With r²SCAN+rVV10, we obtain for PdAu2F8 [C2/m] (remark: has imaginary modes) a most negative phonon frequency of -102 cm-1, a max. phonon frequency of 576 cm-1 and a highest zone-centre LO frequency of 576 cm-1.